Computed values

surface-fluorinated wurtzite ZnO(10-10), θ(F) = 11.9 nm⁻², ligand transfer F* + SnCl2 → Cl* + SnFCl, which hands Cl to a top Zn atom (originally bonded to 4 F and 1 O), in-plane supercell area: 1.34 nm2
functional: RPBE//r²SCAN+rVV10
remark: r2SCAN+rVV10 missed its lab check on barriers; a higher saddle may lie on the way; a lower path may exist; a more strongly bound state lies off this path; no saddle was found; the surface is metastable, as it has a lower form
max_(i<j) (E_j − E_i) along the reaction path, including desorption: 0.21 eV

α-cristobalite SiO2(101) with 4.9 single silanols per nm², etch step (*NH)2(*O)SiF + HF(g) + NH3(g) → (*NH)2SiF2 + *OH + NH3(g) (HF breaking the Si-O back bond, with NH3 as the proton's relay; NH in place of two of the site's O neighbours), 1.63 nm² cell
functional: HSE06-D3(BJ)//r²SCAN+rVV10
remark: r2SCAN+rVV10 missed its lab check on barriers; a better way to the gas may need less; a higher saddle may lie on the way; a proton is already shared or passed in the adsorbed state; the products lie above the transition state; the saddle covers only a later part of the step
ΔE_overall (maximum of later-state minus earlier-state energy, incl. desorption): 1.81 eV

inward hopping of N at the Sc termination of ScSi(010), c shortest, b longest axis, 1.7 N nm⁻², surface minimum → subsurface minimum no more than 2.15 Å deep
functional: BEEF-vdW on rescaled rev-vdW-DF2 geometries
remark: not checked against measurements; run without spin, though it may be magnetic
overall barrier height excluding zero-point energy: 1.71 eV